Q: What does r2SCAN give for ScCrRh6 (space group P4/mmm) (remark: metallic, and in good metals electrons carry most of the heat)?
A: The bulk-to-shear modulus ratio is 1.88, the longitudinal speed of sound is 5.97 km s⁻¹, the transverse elastic wave velocity v_t is 3.33 km s⁻¹, the mean sound speed is 3.71 km s⁻¹, the Debye temperature θ_D is 456 K and the amorphous limit of the lattice thermal conductivity is 1.2 W/m·K.

Q: What does r2SCAN give for CeMn2Si2 (space group I4/mmm)?
A: The absorptive part ε_2 of the interband dielectric function averaged from 800 to 2500 nm is 21.

Task: estimate the r2SCAN+U result for Zn3CoO4 (space group Pmn21).
Answer: hole mass along the b-axis 6.2 m_e, hole effective mass along a 8.1 m_e and c-axis hole effective mass 9.1 m_e

Q: What does r2SCAN+rVV10 give for NpIBr6 (space group C2/m)?
A: The magnetic moment per atom is 0.00 μB per atom.

Task: estimate the r2SCAN result for ScTiAu4Ga2 (space group P4/mmm).
Answer: hyperbolic bandwidth 0.00 eV and absorptive part ε_2 of the interband dielectric function averaged from 800 to 2500 nm 39

Q: What does r2SCAN give for Fr2SrP2O7 (space group C2/c)?
A: The nearest-neighbour P–O distance is 1.52 Å, the nearest-neighbour Sr–O distance is 2.50 Å and the nearest-neighbour Fr–O distance is 3.12 Å.

Q: What does r2SCAN give for CsZnAlF6 (space group Imma)?
A: The hole mass along the b-axis is 1.3 m_e, the hole effective mass along a is 9.0 m_e and the c-axis hole effective mass is 11 m_e.

Task: estimate the r2SCAN+rVV10 result for C4H4N2 (space group P21/c).
Answer: calculated lowest direct bandgap 3.10 eV

Q: What does r2SCAN give for D023-ZrGa3?
A: The formation energy per atom is -0.52 eV atom⁻¹.

Q: What does r2SCAN give for Rh4Al21 (space group Cmce)?
A: The nearest-neighbour Rh–Al distance is 2.42 Å.

Q: What does r2SCAN give for Mg2AgAu4Al (space group R-3m)?
A: The interband ε_2 at 0.5 eV is 95, the interband ε_2 at 0.75 eV is 42, the interband ε_2 at 1 eV is 33, the interband ε_2 at 1.25 eV is 25, the interband ε_2 at 1.5 eV is 23 and the interband ε_2 at 2 eV is 22.

Q: What does r2SCAN give for Y2NiAl3 (space group P63/mmc)?
A: The absorptive part ε_2 of the interband dielectric function averaged from 800 to 2500 nm is 30.